Computed values

monoclinic Tl2TeSe4 (No. 12), temperature: 200 / Boltzmann equation in PET-MAD, on a structure that the potential relaxed and DFT didn't / off-diagonal fraction κOD/κL at 200 K (phonon Boltzmann transport, MLFF): 17 % / Γ_4ph/Γ_total of heat-carrying modes (200 K, BTE, ML potential): 23 % / phonon MFP at 50% of cumulative κL at 200 K from the Boltzmann transport equation with an MLIP: 3.9 nm / κL along a at 200 K (MLIP, BTE): 0.59 W m-1 K-1 / MLIP-based phonon thermal conductivity in the b direction at 200 K from Boltzmann transport theory: 0.39 W m-1 K-1 / MLIP-based BTE lattice thermal conductivity along c at 200 K: 0.68 W m-1 K-1